Crystal  Functional  Remark  Result
Ge, doped with 10^19.8 cm⁻³ Ga, grown at 900 °C  Ours   (r2SCAN)  an upper limit  log10 of the compensating charge concentration in cm⁻³ 12
Al4AsSb3 on GaIn3As4 at +0.8% strain, cation first  VASP (LAK)  positive if it keeps its carrier in the second material  VB offset -0.103 eV; CBO 0.741 eV
4H polytype of SiC containing 10^20.5 Al dopant atoms/cm³ after growth at 1725 °C in a 10^−1 bar hydrogen ambient with anion share 0.9  VASP (PBEsol with hybrid band edges)  hydrogen from H2 or its compound with the anion, whichever gives it the lower chemical potential  log10 p (cm^-3) 17.65; log10 of the compensating charge concentration in cm⁻³ 19.2; dopant chemical potential relative to saturation 0.520 eV
cation-initiated AlGaAs2-on-Ga3InAs4 heterostructure containing Te–Zn atom pairs, with the substrate under +1% strain  PBEsol  -  barrier strain magnitude 2.77 %